r²SCAN+rVV10 gives a surface Al atom (bonded to 6 Ni and 4 Al, and to O of the adsorbate; 0.1 Å above the adsorbate-free surface's top heavy atom; one of 4 alike) beside reacted O2 (split into 2 × O (on Al and Ni)) on bare, unpassivated (110) NiAl (surface coverage 1.08 nm⁻²) (remark: other products may be lower) a smallest bonded Al–Ni distance of 2.41 Å, a longest Al–Ni bond length of 2.64 Å, a shortest Al–Al bond length of 2.83 Å, a longest Al–Al bond length of 3.00 Å and a r(Al_surf–O_ads) of 1.80 Å.